formula; system; functional; remark; adsorption energy for molecular (undissociated) adsorption, negative if favourable [eV]
methylated amorphous SiO2 as a model for SiOCH, with 2.8 Si–CH3 nm⁻² and 1.4 OH nm⁻²; "tricarbonyl(trimethylenemethane)ruthenium adsorbed on a full inhibitor layer of 1,3-dimethylimidazol-2-ylidene (bound by IMe + H* → C5H9N2*; 0.7 per nm²), cell footprint 1.45 nm²"; r2SCAN+rVV10; "not checked against measurements; one patch of a glass that a learned potential made; the slab may have a lower form"; -0.55
clean ruthenium (0001) surface; "HfCl4 adsorbed on a full inhibitor layer of ethanethiol (bound by EtSH → C2H5S* + ½ H2; 6.3 per nm²), less one molecule per cell,, cell footprint 1.57 nm²"; r2SCAN+rVV10; not checked against measurements; -0.31
clean TiN (100) facet; "tricarbonyl(cycloheptatriene)molybdenum adsorbed on a full inhibitor layer of acetic acid (bound by AcOH → C2H3O2* + ½ H2; 5.6 per nm²), cell footprint 1.78 nm²"; optB88-vdW//r2SCAN+rVV10; not checked against measurements; -0.75
clean copper (111) surface; "H2 adsorbed on a full inhibitor layer of iodoethane (bound by EtI → C2H5* + I*; 2.7 per nm²), cell footprint 1.48 nm²"; r2SCAN+rVV10; this method missed its lab check on layers' densities and losses; -0.04
a-Si3N4 surface bearing 4.3 NH2 groups and 4.3 NH groups per nm²; "bis(ethylcyclopentadienyl)ruthenium adsorbed on a full inhibitor layer of butanal (bound by butanal → C4H8O*; 0.9 per nm²), cell footprint 1.16 nm²"; r2SCAN+rVV10; "not checked against measurements; one patch of a glass that a learned potential made; the slab has a lower form"; -1.07
clean tungsten (110) surface; benzenethiol adsorbed, cell footprint 1.13 nm²; r2SCAN+rVV10; -; -3.91
amorphous HfO2 with 6.7 OH per 100 Å² of surface; "bis(ethylcyclopentadienyl)ruthenium adsorbed on a full inhibitor layer of aniline (bound by aniline + OH* → C6H6N* + H2O; 4.2 per nm²), cell footprint 1.19 nm²"; r2SCAN+rVV10; "not checked against measurements; one patch of a glass that a learned potential made"; -0.78
Mo(110) with a (2×1) overlayer of 0.5 ML O in threefold hollow sites; H2 adsorbed, cell footprint 1.12 nm²; rev-vdW-DF2//r2SCAN+rVV10; not checked against measurements; -0.03
amorphous Al2O3 with 7.2 OH per nm²; "MoOCl4 adsorbed on a full inhibitor layer of acetic acid (bound by AcOH + OH* → C2H3O2* + H2O; 5.4 per nm²), less one molecule per cell,, 1.11 nm² cell"; HSE06-D3(BJ)//r2SCAN+rVV10; "not checked against measurements; includes a rearrangement of the surface; one patch of a glass that a learned potential made; the reference layer relaxed to a lower form; the slab has a lower form"; -1.03
W native oxide, modeled as a-WO3 with 4.1 OH/nm²; "MoO2Cl2 adsorbed on a full inhibitor layer of (dimethylamino)trimethylsilane (bound by SiMe3(NMe2) + H* → SiC3H9* + C2H7N; 2.7 per nm²), cell footprint 1.46 nm²"; ωB97M-V//r2SCAN+rVV10; "not checked against measurements; one patch of a glass that a learned potential made"; -0.45